ordered GaSbSe0.5Te2.5 (Pm) by PBE+D3(BJ) → average distance from the Ga site to its 6 nearest neighbors 2.841 Å
ordered CuGa0.5Al0.5O2 (C2/m) by DFT-PBEsol → average distance from the Ga site to its 6 nearest neighbors 1.981 Å
ordered Sc0.5Ga0.5N (P2/m) by DFT-PBEsol → average distance from the Ga site to its 6 nearest neighbors 2.166 Å
YSc4GaN6 (C2) by DFT-PBE → average distance from the Ga site to its 6 nearest neighbors 2.278 Å